[r²SCAN] InGaZnO4 in the amorphous state, Ga atom (bonded to 4 O at 1.80 to 1.87 Å), defect-free, melt-quenched sample 3 (remark: such values missed their lab check; a learned potential made the glass): ⁷¹Ga QCC (C_Q) = 16.4 MHz, electric field gradient asymmetry parameter = 0.77